r2SCAN+rVV10 run on Zn5Se4S (R3m) finished: volume per atom = 21.8 A^3/atom
derived from the RPA on the volume (on r2SCAN's orbitals) run on Hf4CuSi4 (C2/m) finished: density (RPA) = 10.08 g/cm³
r2SCAN run on La₂CuFeO₆ (No. 148) finished: volume per atom = 11.7 A^3/atom
r2SCAN run on YCu₄Al (No. 65), (221) surface plane finished: surface energy σ = 1.62 J/m^2